Benchmark for RhSe2 (Pnma)

Band gap: calculated: HSE06 0.31 eV; r2SCAN 0.00 eV | lab: 0.6 eV (optical gap, IrSe2 structure, polycrystal, n-type)